According to harmonic transition-state theory on rev-vdW-DF2, the reaction Ru(dmbd)(CO)3* → Ru(dmbd)(CO)2* + CO* on Ru(0001) precovered with 7.5 H per nm² (1.59 nm² cell, dmbd: 2,3-dimethylbutadiene) (remark: this method missed its lab check on clean surfaces' barriers; a ligand is bound by another atom than usual; may be too fast, as any rise to the separated fragments isn't counted) has a log10 of the forward rate constant in s⁻¹ (200 °C) of 11.2, a log10 of the forward rate constant in s⁻¹ (300 °C) of 11.7 and a log10 of the forward rate constant in s⁻¹ (400 °C) of 12.0.
According to harmonic transition-state theory on optB88-vdW//rev-vdW-DF2, formation of cyclo[CH$_2$CH$_2$CH$_2$CH$_2$CH]* and H* from cyclo[CH$_2$CH$_2$CH$_2$CH$_2$CH$_2$]* on the Ir(111) facet (remark: the same calculation in rev-vdW-DF2 missed its lab check on barriers) has a log10 of the forward rate constant in s⁻¹ (200 °C) of 6.3, a log10 of the forward rate constant in s⁻¹ (300 °C) of 7.5, a log10 of the forward rate constant in s⁻¹ (400 °C) of 8.4, a log10 of the backward rate constant in s⁻¹ (300 °C, per site at unit coverages) of 7.0 and a log10 of the reaction probability per collision from the gas (300 °C) of -2.6.
At the harmonic transition-state theory on r²SCAN+rVV10//rev-vdW-DF2 level, the reaction Mo(NH2)(Cp)* → MoCp(NH)* + H* on Mo/N-terminated β-Mo2N(001) (remark: the same calculation in rev-vdW-DF2 missed its lab check on barriers) shows a log10 of the forward rate constant in s⁻¹ (200 °C) of 3.6, a log10 of the forward rate constant in s⁻¹ (300 °C) of 5.2, a log10 of the forward rate constant in s⁻¹ (400 °C) of 6.4 and a log10 of the backward rate constant in s⁻¹ (300 °C, per site at unit coverages) of 0.7.
At the harmonic transition-state theory on optB88-vdW//rev-vdW-DF2 level, the surface reaction C$_2$H$_2$_ads → CHC_ads + H_ads on Mo(110) with 10.7 × 10¹⁴ cm⁻² of preadsorbed O (1.12 nm² cell) (remark: the same calculation in rev-vdW-DF2 missed its lab check on clean surfaces' barriers; the layer has a lower arrangement that the search missed; the layer rearranges into a higher form than its reference, and a lower one may exist) shows a log10 of the forward rate constant in s⁻¹ (200 °C) of -2.2, a log10 of the forward rate constant in s⁻¹ (300 °C) of 0.5 and a log10 of the forward rate constant in s⁻¹ (400 °C) of 2.4.
At the harmonic transition-state theory on optB88-vdW//rev-vdW-DF2 level, cyclo[CCHCHCHCHCH](ads) + O(ads) → cyclo[CCCHCHCHCH](ads) + OH(ads) on Rh(211) (remark: the same calculation in rev-vdW-DF2 missed its lab check on barriers) shows a log10 of the forward rate constant in s⁻¹ (200 °C, per site at unit coverages) of 1.3, a log10 of the forward rate constant in s⁻¹ (300 °C, per site at unit coverages) of 3.4, a log10 of the forward rate constant in s⁻¹ (400 °C, per site at unit coverages) of 4.8 and a log10 of the backward rate constant in s⁻¹ (300 °C, per site at unit coverages) of 3.3.
At the harmonic transition-state theory on r²SCAN+rVV10//rev-vdW-DF2 level, CH$_3$NH* → CH$_3$* + NH* on Al/Sc-terminated Al$_3$Sc(111) (remark: the same calculation in rev-vdW-DF2 missed its lab check on barriers) shows a log10 of the forward rate constant in s⁻¹ (200 °C) of 0.4, a log10 of the forward rate constant in s⁻¹ (300 °C) of 2.7, a log10 of the forward rate constant in s⁻¹ (400 °C) of 4.4 and a log10 of the backward rate constant in s⁻¹ (300 °C, per site at unit coverages) of -7.0.
According to harmonic transition-state theory on optB88-vdW//rev-vdW-DF2, SiH$_2$Cl(ads) → SiHCl(ads) + H(ads) on Si-terminated NbSi$_2$(10$\bar{1}$2) (remark: the same calculation in rev-vdW-DF2 missed its lab check on barriers) has a log10 of the forward rate constant in s⁻¹ (200 °C) of 12.1, a log10 of the forward rate constant in s⁻¹ (300 °C) of 12.3, a log10 of the forward rate constant in s⁻¹ (400 °C) of 12.5 and a log10 of the backward rate constant in s⁻¹ (300 °C, per site at unit coverages) of 8.5.
According to harmonic transition-state theory on optB88-vdW//rev-vdW-DF2, the reaction Ni(CH3CH(CH2)CH3)Cl* → Ni(CH3C(CH2)CH3)Cl* + H* on Al/Ni-terminated NiAl(110) (remark: the same calculation in rev-vdW-DF2 missed its lab check on barriers; the barrier may be too low, as DFT didn't follow the whole path) has a log10 of the forward rate constant in s⁻¹ (200 °C) of 8.9, a log10 of the forward rate constant in s⁻¹ (300 °C) of 9.6, a log10 of the forward rate constant in s⁻¹ (400 °C) of 10.1 and a log10 of the backward rate constant in s⁻¹ (300 °C, per site at unit coverages) of 6.3.